Simulation summary

DFT (r2SCAN) predicts that the (110) surface of Heusler Ru2MnSi (space group Fm-3m) (ending in Ru2MnSi over Ru2MnSi) has an outward relaxation of surface Ru atoms relative to the slab center of -0.10 Å, an outward relaxation of surface Mn atoms relative to the slab center of 0.15 Å and an outward relaxation of surface Si atoms relative to the slab center of -0.06 Å.
DFT (r2SCAN) gives the (101) surface of Ca5Au3 (space group I4/mcm) (ending in half a plane of Ca over Ca and Au) an outward relaxation of surface Ca atoms relative to the slab center of -0.04 Å.
DFT (r2SCAN) gives a (10$\bar{1}$4)-oriented surface of rhombohedral RhLiF$_{6}$ (space group R$\bar{3}$) (terminated by F over F) an outward relaxation of surface F atoms relative to the slab center of 0.05 Å.
r2SCAN+rVV10 gives a (10$\bar{1}$)-oriented surface of monoclinic La$_{5}$CaTe$_{6}$ (space group C2/m) (terminated by La5CaTe6 over La5CaTe6) an outward relaxation of surface Ca atoms relative to the slab center of -0.15 Å and an outward relaxation of surface La atoms relative to the slab center of -0.24 Å.
DFT (r2SCAN) predicts that the (21-30) surface of 4H-ZnS (space group P63mc) (ending in half a plane of Zn2S2 over ZnS) has an outward relaxation of surface Zn atoms relative to the slab center of -0.26 Å and an outward relaxation of surface S atoms relative to the slab center of 0.17 Å.
DFT (r2SCAN) gives a (001)-oriented surface of orthorhombic NbTi$_{2}$Si$_{6}$ (space group C222) (terminated by TiSi$_{2}$ over NbSi$_{2}$) an outward relaxation of surface Ti atoms relative to the slab center of 0.03 Å and an outward relaxation of surface Si atoms relative to the slab center of -0.02 Å.
DFT (r2SCAN) predicts that a (101)-oriented surface of tetragonal Lu$_{2}$Ge$_{2}$O$_{7}$ (space group P4$_{1}$2$_{1}$2) (terminated by O over O) has an outward relaxation of surface O atoms relative to the slab center of -0.04 Å.
r2SCAN+rVV10 predicts that a (10$\bar{1}$4)-oriented surface of rhombohedral SmKS$_{2}$ (space group R$\bar{3}$m) (terminated by S over KSm) has an outward relaxation of surface S atoms relative to the slab center of -0.01 Å.
DFT (r2SCAN) predicts that the (10-1) surface of CsMoO2(NO3)3 (space group C2) (ending in 2 O over O (out of ON), ON, N (out of ON) and O) has an outward relaxation of surface O atoms relative to the slab center of -0.01 Å.
DFT (r2SCAN) predicts that a (10$\bar{1}$1)-oriented surface of rhombohedral NiFe$_{3}$ (space group R$\bar{3}$m) (terminated by half a plane of FeNi over 2 Fe) has an outward relaxation of surface Fe atoms relative to the slab center of -0.08 Å and an outward relaxation of surface Ni atoms relative to the slab center of -0.26 Å.
DFT (r2SCAN) predicts that the (001) surface of CaAu4Si2 (space group Cmmm) (ending in half a plane of CaAu2 over Au2Si2) has an outward relaxation of surface Ca atoms relative to the slab center of -0.26 Å.
DFT (r2SCAN) gives a (11$\bar{2}$0)-oriented surface of hexagonal TaBaS$_{3}$ (space group P6$_{3}$/mmc) (terminated by half a plane of S over BaTaS) an outward relaxation of surface S atoms relative to the slab center of -0.06 Å.
DFT (r2SCAN) gives a (10$\bar{1}$0)-oriented surface of hexagonal Nb$_{2}$TaB$_{6}$ (space group P6/mmm) (terminated by half a plane of TaNb$_{2}$ over 3 B) an outward relaxation of surface Nb atoms relative to the slab center of -0.22 Å and an outward relaxation of surface Ta atoms relative to the slab center of -0.23 Å.
r2SCAN+U gives a (110)-oriented surface of monoclinic Ni$_{3}$Mo$_{2}$O$_{11}$Te (space group C2/m) (terminated by O over Ni, O (out of MoO$_{2}$), MoO (out of MoO$_{2}$), O and O) an outward relaxation of surface O atoms relative to the slab center of 0.07 Å.
DFT (r2SCAN) gives the (101) surface of BaSrHf2O6 (space group I-42m) (ending in half a plane of BaO over O) an outward relaxation of surface Ba atoms relative to the slab center of 0.22 Å and an outward relaxation of surface O atoms relative to the slab center of -0.27 Å.
DFT (r2SCAN) gives a (111)-oriented surface of antiperovskite Cu$_{3}$PdN (terminated by half a plane of N over PdCu$_{3}$) an outward relaxation of surface N atoms relative to the slab center of -0.26 Å.
DFT (r2SCAN) predicts that the (100) surface of Pr9Ga4 (space group I4/m) (ending in half a plane of Pr over Pr and PrGa) has an outward relaxation of surface Pr atoms relative to the slab center of -0.27 Å.
r2SCAN+rVV10 gives a (001)-oriented surface of monoclinic BiS$_{2}$ (space group C2/m) (terminated by S over S and Bi) an outward relaxation of surface S atoms relative to the slab center of 0.05 Å.
DFT (r2SCAN) gives the (110) surface of Pb2O(SO4) (space group C2/m) (ending in Pb over O) an outward relaxation of surface Pb atoms relative to the slab center of -0.46 Å.
DFT (r2SCAN) gives the (021) surface of ScPtZn2 (space group Pmmn) (ending in PtZn over ScZn) an outward relaxation of surface Zn atoms relative to the slab center of 0.02 Å and an outward relaxation of surface Pt atoms relative to the slab center of -0.14 Å.
DFT (r2SCAN) predicts that a (0001)-oriented surface of rhombohedral IrRh$_{3}$La$_{2}$ (space group R$\bar{3}$m) (terminated by half a plane of Ir over La) has an outward relaxation of surface Ir atoms relative to the slab center of -0.12 Å.
r2SCAN+rVV10 gives the (100) surface of LaSe2 (space group P4/nmm) (ending in half a plane of LaSe2 over LaSe2) an outward relaxation of surface La atoms relative to the slab center of -0.28 Å.
r2SCAN+U gives the (01-12) surface of MnSn(BO3)2 (space group R-3) (ending in half a plane of B2O2 over 2 O) an outward relaxation of surface O atoms relative to the slab center of -0.17 Å and an outward relaxation of surface B atoms relative to the slab center of -0.58 Å.
DFT (r2SCAN) predicts that a (010)-oriented surface of monoclinic Ta$_{2}$Nd$_{2}$O$_{7}$Cl$_{2}$ (space group C2/m) (terminated by Ta2Nd2O7Cl2 over Ta2Nd2O7Cl2) has an outward relaxation of surface Nd atoms relative to the slab center of -0.13 Å, an outward relaxation of surface Ta atoms relative to the slab center of -0.12 Å and an outward relaxation of surface Cl atoms relative to the slab center of 0.33 Å.